Computed values

## orthorhombic Cu<sub>12</sub>Sn<sub>3</sub>Sb (Pmm2, orthorhombic)
PBE results
heat of formation: 0.02 eV atom⁻¹

## CoNiB (Ima2), -1% biaxial strain in the (001) plane
PBE results
lattice constant a: 4.167 angstrom
b lattice parameter: 4.924 angstrom
length of lattice vector c: 5.027 angstrom
density: 8.271 g/cc
mean distance to the closest neighbouring atom: 2.106 angstrom
shortest Ni nearest-neighbour distance: 2.116 angstrom

## orthorhombic RbNaLi<sub>2</sub>O<sub>2</sub> (Pmn2<sub>1</sub>, orthorhombic)
PET-MAD-S 1.6 (machine-learned potential) results
atomic volume: 15.6 Å³/atom

## rhombohedral Al<sub>5</sub>B<sub>2</sub>N<sub>7</sub> (R3m, rhombohedral)
r2SCAN results
directionally averaged hole effective mass (harmonic mean): 0.780 m₀